DFT results

Bi2Ge3O9 [P6_3/m, #176], Mg_Bi, 1 in 4; LDA (remark: doubtful: the moment doesn't fit the electron count, so bands are partly filled on this k-mesh); theoretical widest band gap in the vicinity of the Fermi level: 3.292 eV; theoretical E_LUMO − E_HOMO: 0.000 eV